Calculated properties

We ran perturbation theory for the Raman spectrum (r²SCAN, on rev-vdW-DF2's modes) on HgCl2 (mercury dichloride) [Pnma, orthorhombic] and found that its share of the strongest Raman line in the spectrum's area is 51 %.